Computed values

crystal  case  method  remark  vertical charge transition level above the VBM of amorphous InGaZnO4 (charge +2 → +3) [eV]  energy gained by relaxing the defect in charge state +3 from the geometry of charge state +2 [eV]  mass-weighted displacement ΔQ between charge states +3 and +2 [amu^½ Å]
N on O's site near the interface of amorphous SiO2 on amorphous InGaZnO4  0.3 Å into the amorphous SiO2 from interface 1, at a site bonded to 1 In + 1 Si + 1 Zn  DFT-HSE06  one site in one model; a metastable level; includes a wider rearrangement of the stack; not converged with the cell's size; this method missed its lab check; includes rebonding  -0.10  2.12  22.1